Computed values

BeMgCd2TeSe3 in Cm / DFT-PBEsol / electron band mass 0.14 mₑ
Al3 As2 P1 in I$\bar{4}$m2, (110)-plane biaxial strain: +1.6%, cell clamped out of plane / rSCAN / calculated band-gap energy 1.7 eV
Al2 Cd1 Pd9 in P$\bar{3}$m1 / HISS / calculated band-gap energy 0.0 eV
Nb1 O6 Sc1 Sr2 in Fm$\bar{3}$m, in the Sr$_{2}$AlNbO$_{6}$ lattice / DFT-PBEsol (remark: without LO-TO splitting) / highest Γ-point phonon frequency 993 1/cm
LuCu4In in F-43m, +3.6% biaxial strain in the (001) plane, other dimensions held / hybrid DFT (HSE06) / calculated band-gap energy 0.0 eV
C1 In1 Ti1 W1 in P6$_{3}$mc / DFT (r2SCAN) / E$_{f}$ -0.4 eV/atom
Cu3Al in I4/mmm, on the lattice of Co3Al / AM05 / density of states within about 0.2 eV of the Fermi energy 0.249 states/eV per atom / average electron speed at the Fermi level 12.12 10⁵ m/s
Cd4 S1 Se2 Te1 in P$\bar{4}$m2 / HISS+SOC / atomic volume 29 Å3/atom
Ag1 Sc1 Y1 Zn1 in P4mm / DFT (r2SCAN) / ab-plane ρ × λ 12.59 10⁻¹⁶ Ω m² / ρλ along the c-axis 27.83 10⁻¹⁶ Ω m²
N1 P1 Sc2 in P4/mmm / HSE12 / atomic volume 15 Å3/atom
Hf3 Sc1 Ta2 in P$\bar{6}$2m / MS2 / density of states within about 0.2 eV of the Fermi energy 1.192 states/eV per atom
C1 Ge3 Si2 in P3m1 / DFT (r2SCAN) / cell length a 3.718 Å / lattice constant c 9.111 Å / density 4.355 g/cm3 / average distance from each atom to its closest neighbor 2.163 Å / minimum first-shell distance around Ge 2.232 Å / distance from germanium to the furthest atom in its first coordination sphere 2.431 Å
S5 Se3 Ti1 Zr3 in P3m1 / DFT-PBEsol (remark: doubtful: it includes the strain energy of another functional's geometry) / E$_{f}$ -1.5 eV/atom
Al3 Co6 Ga1 Sr2 in P$\bar{6}$m2 / DFT-PBEsol / bulk modulus K 112 GPa
Co1 Hf1 Mn1 Ti1 in P4mm / HSE03 / atomic volume 14 Å3/atom
Mo2 Nb1 Ta1 in C2/m / DFT (r2SCAN) / average nearest-neighbor distance at the 8-coordinate Nb site 2.788 Å
Al1 In1 N4 Sc2 in P2/m / SG4 / elastic-constant Debye temperature T$_{D}$ 728.0 K
Ir1 Mn1 Ta1 Tl1 in F$\bar{4}$3m / PBEsol+DMFT / largest lasting magnetic moment of any d shell in the paramagnetic regime 2.027 μB / maximum instantaneous local moment of a d shell 2.671 μB
Ru1 Ta5 in C2/m, -1.5% [010] uniaxial strain / DFT (r2SCAN) / cell length a 10.38 Å / length of lattice vector b 3.195 Å / lattice constant c 6.530 Å / density 16.32 g/cm3 / average distance from each atom to its closest neighbor 2.773 Å / minimum first-shell distance around Ta 2.764 Å
NiAs-type BaO / hybrid DFT (HSE06) / calculated band-gap energy 3.8 eV; vs observed: BaO (Fm-3m): band gap = 3.9 eV
Al3 As2 In4 P5 in R3m / DFT (r2SCAN) / atomic volume 24 Å3/atom
Pb2GeSi9 in P3m1 / PET-MAD-S 1.6 (machine-learned potential) / lowest zone-center optical phonon frequency (negative if imaginary) 27.77 1/cm
Hg2 S4 Si1 in I$\bar{4}$2m / SevenNet-0+D3(BJ) (machine-learned potential) / c$_{44}$ 19.90 GPa / Poisson's ratio from the Hill-averaged bulk and shear moduli 0.334 / speed of sound (longitudinal, polycrystalline) 2.900 km/s / polycrystalline transverse sound velocity 1.449 km/s / elastic-constant Debye temperature T$_{D}$ 167.8 K
Ni1 Rb1 Se2 in I$\bar{4}$m2 / rev-vdW-DF2+SOC / density of states within about 0.2 eV of the Fermi energy 0.740 states/eV per atom